DFT results

r2SCAN+rVV10 run on hcp copper, (0001) slab finished: surface energy = 1.9 J m-2; vs lab value: Cu (Fm-3m): mean surface energy 1.6 J/m² (solid just below melting point, approximate)